Computed values

formula	symmetry	system	functional	remark	result
HfNi2Si2	P4/nmm	-	r²SCAN+SOC	-	average DOS within approximately ±0.4 eV of the Fermi level 0.421 states/eV per atom
Co2Ga4IrNi (10-10)	R-3m	t_film = 3.6 Å	vdW-DF-C09	-	computed VBM–CBM gap 0.0 eV
La6MgSn	P4/mmm	-	OFR2	-	average DOS within approximately ±0.4 eV of the Fermi level 1.315 states/eV per atom
BaBiLaNiO6	Cm	point defect Mo_Bi, 1 of 4 replaced	HSE06	doubtful: the moment doesn't fit the electron count, so bands are partly filled on this k-mesh	computed largest Eg near the Fermi energy 0.619 eV; computed gap between the highest occupied and lowest unoccupied levels 0.000 eV; M_tot per cell 7.25 Bohr magnetons; highest spin moment of any atom 1.712 Bohr magnetons
CoC4N2H8O4	C2/m	-	HSE06+D3	-	magnetic moment 0.2 Bohr magnetons per atom
In3Ir	Cmcm	-	HSE06	-	average DOS within approximately ±0.4 eV of the Fermi level 0.307 states/eV per atom
AgCoTe2	R-3m	-	r2SCAN	-	unit cell dimension a 3.801 Å; c-axis length 23.87 Å; theoretical density 7.038 g cm⁻³; mean NN distance 2.584 Å; mean bond length at the Co site for 6-fold coordination 2.554 Å
Ge3NbTa4Ti	R3	-	PBEsol	doubtful: the cell is unstable against strain in DFT	C11 177.7 GPa; C12 144.2 GPa; C13 149.9 GPa; C33 243.0 GPa; C44 63.26 GPa
Cd4HgS4Se (11-20)	R3m	t_film = 8.3 Å	HSE06	-	ionization potential 6.4 eV
AgCl6Li2Mn	P1	-	r2SCAN	-	highest spin moment of any atom 3.881 Bohr magnetons
L12 FePd3	Pm-3m	(311) surface, 6.9 Å film	HSE03	doubtful: the cells may be in different spin or electronic states, so their differences needn't come from the stated change	magnetic moment 1.1 Bohr magnetons per atom
mullite-type Al4Bi2O9	-	-	DD-RSH-CAM	-	computed largest Eg near the Fermi energy 5.447 eV; computed gap between the highest occupied and lowest unoccupied levels 5.447 eV